* Hf₃GeO₈ (I4̄2m, tetragonal): HSE06 with spin-orbit coupling where it matters, at 300 K density-of-states mass of the electrons in HSE06 3.61 mₑ
* PtSi3P2 (P1), carriers: electrons: HSE06 with spin-orbit coupling where it matters, at 300 K density-of-states mass of the electrons in HSE06 0.37 mₑ
* Y₃SbO₇ (Cmcm, orthorhombic): HSE06 with spin-orbit coupling where it matters, at 300 K density-of-states mass of the electrons in HSE06 0.55 mₑ
* La2GaN3 (C2/c): HSE06 with spin-orbit coupling where it matters, at 300 K density-of-states mass of the electrons in HSE06 1.10 mₑ
* praseodymium zirconate (Fd3̄m, cubic): HSE06 with spin-orbit coupling where it matters, at 300 K (remark: without spin-orbit coupling) density-of-states mass of the electrons in HSE06 0.74 mₑ
* scandium orthovanadate (Cmcm, orthorhombic): HSE06 with spin-orbit coupling where it matters, at 300 K density-of-states mass of the electrons in HSE06 1.19 mₑ
* CaBiO₃ (P2₁/c, monoclinic): HSE06 with spin-orbit coupling where it matters, at 300 K density-of-states mass of the electrons in HSE06 0.59 mₑ
* Zr₃O₃N₂ (Cmcm, orthorhombic): HSE06 with spin-orbit coupling where it matters, at 300 K density-of-states mass of the electrons in HSE06 1.57 mₑ
* indium oxide fluoride (Fddd, orthorhombic): HSE06 with spin-orbit coupling where it matters, at 300 K density-of-states mass of the electrons in HSE06 0.28 mₑ
* Sc3GaO6 (R-3): HSE06 with spin-orbit coupling where it matters, at 300 K density-of-states mass of the electrons in HSE06 5.23 mₑ
* BaMgO₂ (P3₁21, trigonal): HSE06 with spin-orbit coupling where it matters, at 300 K density-of-states mass of the electrons in HSE06 0.44 mₑ
* beta-tantalum oxide nitride: HSE06 with spin-orbit coupling where it matters, at 300 K density-of-states mass of the electrons in HSE06 0.92 mₑ
* ZrW2O8 (C2/c): HSE06 with spin-orbit coupling where it matters, at 300 K density-of-states mass of the electrons in HSE06 1.62 mₑ
* delafossite AgScO₂ (R3̄m, rhombohedral): HSE06 with spin-orbit coupling where it matters, at 300 K density-of-states mass of the electrons in HSE06 0.77 mₑ
* La2Sn2O7 (Fd-3m): HSE06 with spin-orbit coupling where it matters, at 300 K density-of-states mass of the electrons in HSE06 0.35 mₑ
* ilmenite-type zinc metagermanate (R3̄, rhombohedral): HSE06 with spin-orbit coupling where it matters, at 300 K density-of-states mass of the electrons in HSE06 0.27 mₑ